DFT results

When CaZn2Si2 [I4/mmm] (r2SCAN-optimized geometry) is calculated with LAK + Boltzmann transport with a constant relaxation time (remark: the same calculation in r2SCAN missed its lab check on Hall coefficients for a constant mean free path; a component's sign depends on the scattering that is assumed), the ordinary Hall coefficient for B ∥ a and ω_cτ ≪ 1 at 295 K (R_H < 0 for electrons) is 7.42 ×10⁻¹⁰ m³/C, the initial slope dρ_H/dB of the ordinary Hall resistivity at 295 K for B ∥ c (negative if electron-like) is 1.86 ×10⁻¹⁰ m³/C and the ordinary Hall coefficient R_0 in the weak-field limit at 295 K, averaged over directions (negative for electron-like carriers) is 5.57 ×10⁻¹⁰ m³/C.